Within r2SCAN, Mg2GeSiO6 [R3] is found to have a direction-averaged hole mass mh (harmonic mean) of 2.268 m_0.
Within r2SCAN, GeSi2 [P3m1] is found to have a direction-averaged hole mass mh (harmonic mean) of 0.178 m_0.
Within rVV10, Br4PbSn [P2/m] (+5.4% [010]/[001] shear strain) (remark: doubtful) is found to have a direction-averaged hole mass mh (harmonic mean) of 0.891 m_0.
Within PBE, HfSi3O8 [P2] (+0.75% biaxial strain in the (001) plane) (remark: doubtful) is found to have a direction-averaged hole mass mh (harmonic mean) of 2.084 m_0.
Within PBE+D3(BJ), Ga4SSe3 [P-6m2] is found to have a direction-averaged hole mass mh (harmonic mean) of 0.251 m_0.
S5SeSn2Zr [P3m1] was studied in r2SCAN, where its direction-averaged hole mass mh (harmonic mean) equals 0.607 m_0.
Within rev-vdW-DF2, WSeTe [P-6m2] (+0.75% biaxial strain in the (0001) plane) is found to have a direction-averaged hole mass mh (harmonic mean) of 0.625 m_0, a ΔE vs. the undeformed cell of 1.476 meV/atom and an average in-plane normal stress (+ tensile, − compressive) of 1.353 GPa.
CBTSe [Ama2] (ε_biax = -1% in the (001) plane) was studied in PBE (remark: doubtful), where its direction-averaged hole mass mh (harmonic mean) equals 1.206 m_0.